Calculated properties

Compound & System & Functional & Remark & Mean nearest-neighbor distance of C [Å] & Displacement of C from the lattice site [Å] & Mean nearest-neighbor distance of the replaced atom in the undoped host [Å] \\
\hline
F-43m InP host with carbon incorporated at 3.12% of the phosphorus lattice positions (6.1×10²⁰ cm⁻³) & neutral dopant in a periodic supercell, lattice parameters fixed at undoped r2SCAN+rVV10 values, -43m site symmetry & DFT (r2SCAN) & not checked against measurements & 2.224 & 0.00 & 2.549 \\